Calculated properties

At the LDA level, the (100) surface of CsNaTe (P4/nmm) (10.5 Å film) shows an E_vac − E_CBM of 2.15 eV.